crystal; functional; volume [Å³/atom]
antiferroelectric potassium cyanide; optB86b-vdW; 22.1